Calculated properties

## N2 O1 Sr1 W1 (No. 1), Ce dopant on a Sr site, 1a site at x = 0.74, y = 0.77, z = 0.75, in equilibrium with the competing phases the host would decompose into
r2SCAN with HSE06 band edges results
remark: further charges may be stable
formation energy (E_F = E_g/2): -0.76 eV

## C2 N2 S2 Sr1(111) (No. 15), outermost layer S, subsurface C
r²SCAN results
energy of occupied surface states above the valence band maximum: 0.16 eV
scalar surface stress ½ Tr f (positive if tensile): 0.3 N/m